Compound	Symmetry	System	Method	Remark	Result
Mo3Al	Pm-3n	free-standing 0.42 nm diameter [111] nanowire, 8 atoms per repeat, as Al2Mo6	RPBE on rescaled r2SCAN geometries	partly reconstructed from the ideal cut	maximum atomic magnetic moment 0.54 μ_B; minimum atomic magnetic moment m_min (negative when opposite to the largest moment) -0.21 μ_B; net total of the atom-resolved magnetic moments (8-atom cell) 1.38 μ_B
MoSi2	I4/mmm	cleavage through a sheet of In on Si sites in the (001) plane, C11b structure, 2.44 In per nm² or 1 per 4 primitive cells of the plane, neutral cell, cut between atomic planes 1.33 Å apart, with Si outermost on both sides	r2SCAN	-	maximum atomic moment m_max in the large-separation limit of rigid cleavage 0.08 μ_B
hexagonal tantalum mononitride	P-6m2	brittle cleavage along a (10-10) sheet of S solutes occupying N lattice sites, WC-type structure, 2.95 S per nm² or 1 per 4 primitive cells of the plane, neutral cell, cut between atomic planes 1.70 Å apart, with N outermost on one side and Ta on the other	r2SCAN	r2SCAN probably overstates the clean faces' magnetism	maximum atomic moment m_max at a rigid cleavage opening of 1.4 Å 0.68 μ_B; maximum atomic moment m_max at a rigid cleavage opening of 2.2 Å 0.41 μ_B; maximum atomic moment m_max in the large-separation limit of rigid cleavage 0.14 μ_B
tetragonal Ru2Al3	I4/mmm	free-standing (110) slab, 0.44 nm thick,, 2 atomic layers	RPBE on rescaled r2SCAN geometries	functionals differ widely on its moments	maximum atomic magnetic moment 0.00 μ_B
cubic nickel	Fm-3m	freestanding NW (wire axis ∥ [111], D = 0.47 nm), 10 atoms per repeat	PBEsol	a lower magnetic state may have been missed	maximum atomic magnetic moment 0.84 μ_B; minimum atomic magnetic moment m_min (negative when opposite to the largest moment) 0.76 μ_B; net total of the atom-resolved magnetic moments (10-atom cell) 8.06 μ_B